{"compound": "an interstitial O2 molecule in amorphous Ga-Zn oxide (Ga:Zn = 1:5)", "system": "at a site beside a void where it rests at charge 0 as a triplet O2 molecule, with O bonded to Zn at 2.29 Å, and O bonded to Zn at 2.44 Å, Fermi level at the conduction band minimum, against O2 gas", "method": "HSE06", "remark": "a learned potential made the glass; not checked against measurements, and a related check on crystals missed; without dispersion; one site in one model; includes a lasting rearrangement of the glass", "E_form, charge state -2 [eV]": -0.22}
{"compound": "C", "space_group": "Fd-3m", "system": "Cl_{i} defect, lowest-energy structure on the migration pathway", "method": "PBEsol", "remark": "the same calculation in r2SCAN missed its lab check", "lowest principal value of the elastic dipole tensor for q = +1, EF = E_VBM (positive = expansive) [eV]": 23.8, "intermediate principal component of the defect elastic dipole in charge state +1, Fermi energy at the valence-band maximum, positive for a defect that expands the host [eV]": 34.6, "highest principal component of the elastic dipole tensor, P_max (charge state +1, Fermi level at the valence band maximum, positive for expansion of the host) [eV]": 92.0}
{"compound": "gas-phase ligand exchange Cu(hfac)(vtms) + AlH3 → CuH(vtms) + AlH2(hfac)", "system": "hfac: hexafluoroacetylacetonate, vtms: vinyltrimethylsilane, SiC5H12", "method": "ωB97X-D3(BJ)", "entropy of reaction at 298 K and 1 bar [J/(mol K)]": 30.1, "zero-point vibrational energy contribution to the heat of reaction [kJ/mol]": 5.6}
{"compound": "bare (110) face of tungsten", "system": "(tert-butylimido)tris(dimethylamido)tantalum adsorbed on a full inhibitor layer of butanethiol (bound by BuSH → C4H9* + S* + ½ H2; 2.7 per nm²), simulation cell cross-section 1.48 nm²", "method": "optB88-vdW//r2SCAN+rVV10", "remark": "not checked against measurements", "energy of molecular adsorption, with negative values meaning bound [eV]": -1.16}